compound; symmetry; theory; largest lasting moment of a d shell in the paramagnet [μB]; largest instantaneous moment of a d shell [μB]
Fe1 Mg1 Pt2; P4/mmm, No. 123; PBEsol+DMFT; 2.798; 2.951
Ba2 O6 Pd1 Zr1; Fm-3m, No. 225; PBEsol+DMFT; 0.020; 1.102